Simulation summary

| Compound | Symmetry | Theory | Atomic volume [Å^3/atom] |
|---|---|---|---|
| tetragonal Ta4N5 | I4/m | PET-MAD-S 1.6 (machine-learned potential) | 11 |